tetragonal SrTiN<sub>2</sub> (P4/nmm, No. 129), titanium-on-strontium antisite / HSE06 (remark: further charges may be stable) / (2+/1+) double donor level above the valence band 1.32 eV / (2+/1+) double donor level below the conduction band 0.64 eV
triclinic As<sub>2</sub>Se<sub>3</sub> (P-1, No. 2), hydrogen interstitial defect / HSE06 / (1+/1-) transition level above the valence band 1.04 eV / (1+/1-) transition level below the conduction band 0.86 eV